Calculated properties

W on Hf's site in free-standing monolayer 1T-HfS2 / HSE06 (remark: r2SCAN+rVV10 and HSE06 give different structures; such sites, shapes and spins missed their lab check) / shortest W–S bond length, charge state +1 2.27 angstrom / Bader net charge on tungsten in charge state +1 1.92 e
3R-MoS2 (space group #160), point defect W_i / r2SCAN+rVV10 / d_min(W–S), q = +2 2.33 angstrom / d_min(W–S), q = +1 2.33 angstrom